Simulation summary

Q: What does rev-vdW-DF2 give for O2 on CO-precovered Ru(0001) (9.8 CO/nm²) (surface cell area 1.02 nm²)?
A: The d_min(O–Ru), adsorbate O to surface Ru is 1.97 Å and the O–O bond length in the adsorbate is 1.45 Å.